First-principles data

DFT-HSE06 gives Y16C7SbS8 (P-1) an E_f of -1.45 eV/atom. r2SCAN+rVV10 predicts that Tm2Te5O13 (P-1, No. 2) has an E_f of -1.94 eV/atom.